First-principles data

| formula | symmetry | case | method | remark | result |
|---|---|---|---|---|---|
| Heusler InCu2Sc(110) slab | #225 | slab thickness = 6.7 Å | GGA-PBEsol | - | mean distance to the nearest neighbour 2.705 Å; distance between the film's outermost nuclei 4.486 Å; shortest distance between two atoms 2.695 Å |
| CoFeB(110) slab | #69 | slab thickness = 7.2 Å | GGA-PBE | - | mean distance to the nearest neighbour 2.034 Å; distance between the film's outermost nuclei 6.438 Å; shortest distance between two atoms 1.922 Å |
| ZrTiCrN3(010) slab | #44 | slab thickness = 8.8 Å | GGA-PBE | - | mean distance to the nearest neighbour 2.089 Å; distance between the film's outermost nuclei 6.749 Å; shortest distance between two atoms 2.022 Å |
| TiSe (titanium monoselenide) | - | slab cut parallel to the (001) plane, ca. 9 Å thick, outermost selenium exchanged for sulfur | GGA-PBE | - | mean distance to the nearest neighbour 2.509 Å; height between the outermost atoms 7.912 Å; distance from a replaced site to the nearest atom of the rest of the film 2.484 Å |
| Zn4HgSe4Te(100) slab | #44 | slab thickness = 8.4 Å | GGA-PBE | - | mean distance to the nearest neighbour 2.484 Å; distance between the film's outermost nuclei 6.967 Å; shortest distance between two atoms 2.427 Å |
| MnP-type palladium monosilicide(010) slab | #62 | slab thickness = 3.5 Å | GGA-PBE | - | mean distance to the nearest neighbour 2.351 Å; distance between the film's outermost nuclei 1.440 Å; shortest distance between two atoms 2.351 Å |
| Ga4GeS8 | C2/m | (110) surface, 3.5 Å film | GGA-PBE | doubtful: the cells may differ in a second way, such as a distortion that only some of them made, so their differences needn't come from the stated change | mean distance to the nearest neighbour 2.260 Å; distance between the film's outermost nuclei 2.849 Å; shortest distance between two atoms 2.220 Å |
| NbBiS2Se2 | #6 | isolated sheet, 2 layers thick | PBE+D3(BJ) | - | mean distance to the nearest neighbour 2.523 Å; height between the outermost atoms 8.931 Å; mean spacing of the layers 5.751 Å |
| NbO | Pm-3m | (110) surface, 4.0 Å film | GGA-PBEsol | - | mean distance to the nearest neighbour 1.990 Å; distance between the film's outermost nuclei 2.673 Å; shortest distance between two atoms 1.984 Å |
| HgCdS2(100) slab | #31 | slab thickness = 6.3 Å | r²SCAN | - | mean distance to the nearest neighbour 2.478 Å; distance between the film's outermost nuclei 4.461 Å; shortest distance between two atoms 2.435 Å |
| NiPt2Pd(110) slab | #47 | slab thickness = 6.7 Å | GGA-PBE | - | mean distance to the nearest neighbour 2.663 Å; distance between the film's outermost nuclei 4.659 Å; shortest distance between two atoms 2.615 Å |
| RuIr | R-3m | (11-20) surface, 4.0 Å film | GGA-PBEsol | - | mean distance to the nearest neighbour 2.513 Å; distance between the film's outermost nuclei 2.477 Å; shortest distance between two atoms 2.436 Å |
| CrNaSe2(11-20) slab | #166 | slab thickness = 5.5 Å | r²SCAN | - | mean distance to the nearest neighbour 2.586 Å; distance between the film's outermost nuclei 4.253 Å; shortest distance between two atoms 2.439 Å |
| h-tungstic oxide(11-20) slab | #191 | slab thickness = 4.9 Å | GGA-PBEsol | - | mean distance to the nearest neighbour 1.820 Å; distance between the film's outermost nuclei 5.110 Å; shortest distance between two atoms 1.742 Å |
| AlGaAs2 | - | slab cut parallel to the (11-20) plane, approx. thickness: 8 Å, orientation: {110} (parent cubic basis), substitution: Sb for outermost As | GGA-PBEsol | - | mean distance to the nearest neighbour 2.473 Å; height between the outermost atoms 7.113 Å; distance from a replaced site to the nearest atom of the rest of the film 2.580 Å |
| MoW3Si8(010) slab | #65 | slab thickness = 7.8 Å | r²SCAN | - | mean distance to the nearest neighbour 2.523 Å; distance between the film's outermost nuclei 6.304 Å; shortest distance between two atoms 2.500 Å |
| D0a AlCu3(100) slab | - | slab thickness = 4.2 Å | r²SCAN | - | mean distance to the nearest neighbour 2.562 Å; distance between the film's outermost nuclei 2.165 Å; shortest distance between two atoms 2.557 Å |
| Mo2S3Se | #6 | isolated sheet, 2 layers thick | PBE+D3(BJ) | - | mean distance to the nearest neighbour 2.420 Å; height between the outermost atoms 9.685 Å; mean spacing of the layers 6.167 Å |
| tetragonal zirconium oxide(100) slab | - | slab thickness = 7.2 Å | GGA-PBE | - | mean distance to the nearest neighbour 2.015 Å; distance between the film's outermost nuclei 5.687 Å; shortest distance between two atoms 1.998 Å |
| Sr (strontium) | #229 | (001)-oriented surface, slab thickness = 11.7 Å | r²SCAN | - | mean distance to the nearest neighbour 4.183 Å; distance between the film's outermost nuclei 9.798 Å; shortest distance between two atoms 4.157 Å |
| face-centered cubic titanium(001) slab | - | slab thickness = 10.1 Å | GGA-PBEsol | - | mean distance to the nearest neighbour 2.767 Å; distance between the film's outermost nuclei 7.877 Å; shortest distance between two atoms 2.743 Å |
| NiCoSi4(100) slab | #59 | slab thickness = 5.6 Å | GGA-PBEsol | - | mean distance to the nearest neighbour 2.293 Å; distance between the film's outermost nuclei 3.857 Å; shortest distance between two atoms 2.277 Å |
| CuZnS2 | P3m1 | (11-20) surface, 3.8 Å film | GGA-PBE | - | mean distance to the nearest neighbour 2.197 Å; distance between the film's outermost nuclei 2.459 Å; shortest distance between two atoms 2.137 Å |
| MgNb2O6 (magnesium niobate) | #113 | (100)-oriented surface, slab thickness = 9.5 Å | GGA-PBE | - | mean distance to the nearest neighbour 1.879 Å; distance between the film's outermost nuclei 9.227 Å; shortest distance between two atoms 1.785 Å |